{"formula": "CoTa(0001) surface", "sg": "R-3m", "xc": "DFT-r2SCAN", "remark": "on the TaCo side of (0001), O next to Ta, H to Co and Ta", "kinetic barrier to dissociation of surface-bound H2O with the r2SCAN meta-GGA [eV]": 0.40, "r2SCAN dissociative adsorption energy of H2O (adjacent fragments) [eV]": -2.53, "transition-state (TS) energy for H2O splitting at the r2SCAN level [eV]": -0.634}
{"formula": "ZnCu2GeTe2S2", "sg": "C2", "xc": "DFT-HSE06", "calculated direct gap Eg^dir [eV]": 1.03, "calculated E_gap with SO coupling [eV]": 0.92}
{"formula": "Y2PI2", "sg": "R-3m", "xc": "r2SCAN+rVV10", "average volume per atom [A^3/atom]": 30.5}
{"formula": "InBiS", "sg": "C2/m", "xc": "r2SCAN+rVV10", "ρ_calc [g/cm³]": 6.59, "energy above the convex hull of competing phases [meV per atom]": 50, "atomisation energy per atom [eV per atom]": 3.18}
{"formula": "Cd2CaSe2S", "sg": "Cmc2_1", "xc": "r2SCAN+rVV10", "shear elastic modulus [GPa]": 9, "Young modulus [GPa]": 26}
{"formula": "InScY2", "sg": "P2_1/m", "xc": "DFT-r2SCAN", "shear elastic modulus [GPa]": 31, "Young modulus [GPa]": 77}
{"formula": "TiMgN2", "sg": "R-3m", "case": "neutral V_N center, N-rich limit", "xc": "DFT-PBEsol", "formation energy E_f [eV]": 1.99}
{"formula": "PbK2O3", "sg": "P6_3/mcm", "xc": "DFT-HSE06", "calculated direct gap Eg^dir [eV]": 2.52}
{"formula": "Sn4Ac2Sr3", "sg": "P2_1/c", "xc": "r2SCAN+rVV10", "average volume per atom [A^3/atom]": 35.4}
{"formula": "ScLa3O6", "sg": "R-3", "case": "C_i center", "xc": "r2SCAN, against HSE06's band edges", "donor depth below Ec [eV]": 2.46, "acceptor ionization energy [eV]": 3.77, "deepest defect level measured from the nearest band edge [eV]": 2.54}
{"formula": "In3Te2Se2(10-1) surface", "sg": "C2/m", "xc": "r2SCAN+rVV10", "specific surface energy [J m⁻²]": 0.36}
{"formula": "ordered ZnSnSb1.5As0.5", "sg": "C2", "case": "Cr_Sn center", "xc": "the study of a defect (r2SCAN+rVV10, against HSE06's band edges)", "defect formation enthalpy at mid-gap EF under the growth conditions most favourable to the defect [eV]": 1.32, "defect formation energy at mid-gap on the lowest-energy site under the most favorable growth conditions [eV]": 1.32}